Simulation summary

| crystal | symmetry | functional | incompressibility [GPa] |
|---|---|---|---|
| BiCuS | P1 | r2SCAN meta-GGA | 37 |